| compound | space group | method | result |
|---|---|---|---|
| complex of a 4-fold coordinated vacancy with neighboring Sc and Hf atoms in Y₂O₃ for Δμ(O) = −2 eV | - | VASP (PBEsol, Makov-Payne) | trap depth Et for the first electron 2.09 eV; defect relaxation energy for the first captured electron 0.909 eV; effective correlation energy U_eff 0.649 eV; E_bind -0.185 eV |
| AcPaO₄ | R3̄m, No. 166 | r2SCAN+rVV10 | mean atomic volume 15.1 Å3/atom |
| Cs₂SnCl₄ | Fmm2, No. 42 | HSE06 hybrid DFT | calculated min. direct gap 2.50 eV |
| NaBaAl₄O₆N | F4̄3m, No. 216 | r2SCAN meta-GGA | enthalpy of formation -2.88 eV/atom |